compound & case & functional & av. W–F bond distance [angstrom] & W–O(H) bond length (avg.) [angstrom] & hydrogen-bond number N_HB (donor: solute, acceptor: outer waters) & number of H-bonds accepted by the solute from the outer waters \\
\hline
[WF(OH)5]²⁻ dissolved in water & octahedral, triplet & B3LYP-D4/C-PCM with 12 explicit outer waters & 2.046 & 2.053 & 4 & 9 \\